With r²SCAN, we obtain for Ca2Cu2Ga in Immm a highest phonon frequency of 225 cm-1, a mean phonon frequency of 137 cm-1, a Debye temperature of the mean phonon frequency of 264 K, a widest phonon gap of 0 cm-1, a zero point energy of 25.6 meV/atom and an isochoric specific heat at 298 K of 0.433 J/(g K).
With r2SCAN+U+rVV10, we obtain for NiSO4 in P21/m a highest phonon frequency of 1244 cm-1, a highest longitudinal phonon frequency at gamma of 1244 cm-1, a mean phonon frequency of 498 cm-1, a Debye temperature of the mean phonon frequency of 955 K, a widest phonon gap of 251 cm-1 and a zero point energy of 92.6 meV/atom.
With r²SCAN, we obtain for Y3Co2Ge4 in C2/m a highest phonon frequency of 282 cm-1, a mean phonon frequency of 161 cm-1, a Debye temperature of the mean phonon frequency of 309 K, a widest phonon gap of 8 cm-1, a zero point energy of 30.0 meV/atom and an isochoric specific heat at 298 K of 0.315 J/(g K).
With r²SCAN, we obtain for BaReH9 in Cmcm a highest phonon frequency of 2138 cm-1, a highest longitudinal phonon frequency at gamma of 2137 cm-1, a mean phonon frequency of 966 cm-1, a Debye temperature of the mean phonon frequency of 1854 K, a widest phonon gap of 786 cm-1 and a zero point energy of 179.7 meV/atom.
With r²SCAN, we obtain for La3FeGaS7 in P63 a highest phonon frequency of 387 cm-1, a highest longitudinal phonon frequency at gamma of 387 cm-1, a mean phonon frequency of 184 cm-1, a Debye temperature of the mean phonon frequency of 354 K, a widest phonon gap of 31 cm-1 and a zero point energy of 34.3 meV/atom.
With r²SCAN, we obtain for spinel HgAl2Se4 a highest phonon frequency of 371 cm-1, a mean phonon frequency of 169 cm-1, a Debye temperature of the mean phonon frequency of 325 K, a widest phonon gap of 17 cm-1, a zero point energy of 31.5 meV/atom and an isochoric specific heat at 298 K of 0.286 J/(g K).
Calculations on KTlHgSnTe4 in I222 with r2SCAN+rVV10 yield a highest phonon frequency of 193 cm-1, a highest longitudinal phonon frequency at gamma of 193 cm-1, a mean phonon frequency of 86 cm-1, a Debye temperature of the mean phonon frequency of 165 K, a widest phonon gap of 39 cm-1 and a zero point energy of 16.0 meV/atom.
With r²SCAN, we obtain for Ba4LuRe2O12 in R-3m (remark: may be too low, without LO-TO splitting) a highest phonon frequency of 835 cm-1.
Calculations on Mn3GaVSe8 in R3m with r²SCAN yield a highest phonon frequency of 272 cm-1, a mean phonon frequency of 150 cm-1, a Debye temperature of the mean phonon frequency of 287 K, a widest phonon gap of 0 cm-1, a zero point energy of 27.9 meV/atom and an isochoric specific heat at 298 K of 0.336 J/(g K).
With r²SCAN, we obtain for PrScO3 in Pnma a highest phonon frequency of 670 cm-1, a mean phonon frequency of 323 cm-1, a Debye temperature of the mean phonon frequency of 619 K, a widest phonon gap of 64 cm-1, a zero point energy of 60.0 meV/atom and an isochoric specific heat at 298 K of 0.427 J/(g K).
With r²SCAN, we obtain for Be2Sn2AsP3 in C2 a highest phonon frequency of 581 cm-1, a highest longitudinal phonon frequency at gamma of 581 cm-1, a mean phonon frequency of 288 cm-1, a Debye temperature of the mean phonon frequency of 552 K, a widest phonon gap of 119 cm-1 and a zero point energy of 53.5 meV/atom.
With r²SCAN, we obtain for TaW3 in Cmcm a highest phonon frequency of 220 cm-1, a mean phonon frequency of 163 cm-1, a Debye temperature of the mean phonon frequency of 312 K, a widest phonon gap of 0 cm-1, a zero point energy of 30.3 meV/atom and an isochoric specific heat at 298 K of 0.129 J/(g K).
Calculations on Pd2Si in Pnma with r²SCAN yield a highest phonon frequency of 420 cm-1, a mean phonon frequency of 190 cm-1, a Debye temperature of the mean phonon frequency of 365 K, a widest phonon gap of 39 cm-1, a zero point energy of 35.4 meV/atom and an isochoric specific heat at 298 K of 0.285 J/(g K). In the lab, Pd2Si (P-62m) shows a Debye temperature of 337 K (calorimetric, low-temperature specific heat).
With r2SCAN+rVV10, we obtain for Rb2HfBrCl5 in I4mm a highest phonon frequency of 334 cm-1, a highest longitudinal phonon frequency at gamma of 334 cm-1, a mean phonon frequency of 129 cm-1, a Debye temperature of the mean phonon frequency of 248 K, a widest phonon gap of 71 cm-1 and a zero point energy of 24.1 meV/atom.
Calculations on Ca2Sc2Si2O in I4/mmm with r²SCAN (remark: may be too low, without LO-TO splitting) yield a highest phonon frequency of 497 cm-1.
With r2SCAN+U, we obtain for BiMnO3 in Pnma a highest phonon frequency of 596 cm-1, a highest longitudinal phonon frequency at gamma of 596 cm-1, a mean phonon frequency of 283 cm-1, a Debye temperature of the mean phonon frequency of 543 K, a widest phonon gap of 0 cm-1 and a zero point energy of 52.7 meV/atom.
Calculations on CuScOS in R-3m with r²SCAN yield a highest phonon frequency of 641 cm-1, a highest longitudinal phonon frequency at gamma of 641 cm-1, a mean phonon frequency of 259 cm-1, a Debye temperature of the mean phonon frequency of 496 K, a widest phonon gap of 7 cm-1 and a zero point energy of 48.1 meV/atom.
Calculations on BaHfGe2O7 in C2 with r²SCAN yield a highest phonon frequency of 899 cm-1, a mean phonon frequency of 366 cm-1, a Debye temperature of the mean phonon frequency of 702 K, a widest phonon gap of 158 cm-1, a zero point energy of 68.1 meV/atom and an isochoric specific heat at 298 K of 0.361 J/(g K).
With r2SCAN+rVV10, we obtain for BaSr2As4 in Fdd2 a highest phonon frequency of 243 cm-1, a highest longitudinal phonon frequency at gamma of 243 cm-1, a mean phonon frequency of 121 cm-1, a Debye temperature of the mean phonon frequency of 231 K, a widest phonon gap of 57 cm-1 and a zero point energy of 22.4 meV/atom.
With r²SCAN, we obtain for Sn3O4 in P42/mbc a highest phonon frequency of 621 cm-1, a mean phonon frequency of 299 cm-1, a Debye temperature of the mean phonon frequency of 573 K, a widest phonon gap of 20 cm-1, a zero point energy of 55.5 meV/atom and an isochoric specific heat at 298 K of 0.339 J/(g K).
With r2SCAN+rVV10, we obtain for PdS2 in C2/m (remark: may be too low, without LO-TO splitting) a highest phonon frequency of 463 cm-1.
With r2SCAN+U, we obtain for AgNiGaF6 in P-31c a highest phonon frequency of 532 cm-1, a highest longitudinal phonon frequency at gamma of 532 cm-1, a mean phonon frequency of 270 cm-1, a Debye temperature of the mean phonon frequency of 518 K, a widest phonon gap of 36 cm-1 and a zero point energy of 50.2 meV/atom.
Calculations on K2PtF6 in P-3m1 with r²SCAN yield a highest phonon frequency of 615 cm-1, a highest longitudinal phonon frequency at gamma of 614 cm-1, a mean phonon frequency of 252 cm-1, a Debye temperature of the mean phonon frequency of 484 K, a widest phonon gap of 252 cm-1 and a zero point energy of 46.9 meV/atom.
With r²SCAN, we obtain for Ba4Ga2O7 in P21/c a highest phonon frequency of 697 cm-1, a highest longitudinal phonon frequency at gamma of 697 cm-1, a mean phonon frequency of 256 cm-1, a Debye temperature of the mean phonon frequency of 491 K, a widest phonon gap of 151 cm-1 and a zero point energy of 47.6 meV/atom.